Computed values

* α-cristobalite SiO2(101) surface with 4.9 single silanol groups per nm², C atom (in C2H6O2Si; bonded to 3 H and O; one of 2 alike) of the adsorbed product of the step O-Si(nPr)(OMe)2* + H → O-Si(OMe)2* + C3H8 (earlier: Si(nPr)(OMe)3 binds at O-H and loses OMe as MeOH), surface coverage 0.61 nm⁻²: r2SCAN+rVV10 (remark: the product may have lower forms) r(C-H) 1.09 Å, r(C-O) 1.44 Å, height relative to the topmost heavy atom of the surface before adsorption 1.7 Å